Calculated properties

MgBa₂B₂O₆ in R3̄m was studied in TPSS, where its electron effective mass equals 0.49 electron masses.

Within r2SCAN+D3(BJ), PS3F in Pc (+2.4% biaxial strain in the (100) plane) is found to have an electron effective mass of 1.42 electron masses.

S in C2/c (+3% shear strain between [010] and [001]) was studied in r2SCAN+D3(BJ), where its electron effective mass equals 0.47 electron masses.

AgNaC₂N₂ in R3̄m was studied in TASK, where its electron effective mass equals 0.67 electron masses.

beryllium arsenide (BeAs₂) in C2/c (ε_biax = -0.8% in the (001) plane) was studied in HSE (remark: doubtful), where its electron effective mass equals 0.38 electron masses.

Cd₃PCl₃ in Pm was studied in r2SCAN+D4, where its electron effective mass equals 0.25 electron masses.

Within r2SCAN+D3(BJ)-ATM, C₇H₁₀NO₅P in P1̄ (pressurized to 2 GPa) is found to have an electron effective mass of 2.30 electron masses.

Within GLLB-SC, beryllium cadmium sulfide (BeCd₄S₅) in I4̄ (ε_biax = +2.25% in the (001) plane) is found to have an electron effective mass of 0.20 electron masses.